Simulation summary

| formula | space group | measured | method | theoretical band-gap energy (incl. SOC) [eV] |
|---|---|---|---|---|
| Al3AmEuO7 | Cmm2 | - | r2SCAN meta-GGA | 0.00 |
| Hg2ORb4 | C2/m | - | HSE06 hybrid DFT | 0.00 |
| B3NiTa3 | Cmcm | - | r2SCAN meta-GGA | 0.00 |
| Ge2Sc6SnTe3 | C2/m | - | HSE06 hybrid DFT | 0.00 |
| GeILa | P-3m1 | - | HSE06 hybrid DFT | 0.00 |
| AlNb5Ta6 | Immm | - | r2SCAN meta-GGA | 0.00 |
| Ga5SbSc6 | Cmmm | - | r2SCAN meta-GGA | 0.00 |
| Sr4Ag3Au5 | Pm | - | r2SCAN meta-GGA | 0.00 |
| Ru3Pt5 | P4/mmm | - | r2SCAN meta-GGA | 0.00 |
| AuIn | Cmcm | AuIn (phase not stated): band gap = 0 eV (a metal, no gap) | r2SCAN meta-GGA | 0.00 |
| I3NiSc3 | P21/m | - | HSE06 hybrid DFT | 0.00 |
| Cm2PN4 | Pnma | - | r2SCAN meta-GGA | 0.00 |
| Cl12NiRb4Sb | Cmmm | - | HSE06 hybrid DFT | 1.20 |
| BSiW4 | P4/mcc | - | r2SCAN meta-GGA | 0.00 |
| Cl8H2RbTe | P-1 | - | r²SCAN+rVV10 | 0.00 |
| Ag2Au5Zn5 | C2/m | - | r2SCAN meta-GGA | 0.00 |
| AuRhTe2 | R-3m | - | r²SCAN+rVV10 | 0.00 |
| CuPt4Ti3 | Pmma | - | r2SCAN meta-GGA | 0.00 |
| BiAm3Ru4O14 | R-3m | - | r2SCAN meta-GGA | 0.00 |
| AgTe4Y5 | I4/m | - | HSE06 hybrid DFT | 0.00 |
| HfSTe | C2/m | - | HSE06 hybrid DFT | 0.00 |
| TaV | P63/mmc | - | r2SCAN meta-GGA | 0.00 |
| GaIrPdZn | P4mm | - | r2SCAN meta-GGA | 0.00 |
| Ta2MoSi2 | P4/mbm | - | r2SCAN meta-GGA | 0.00 |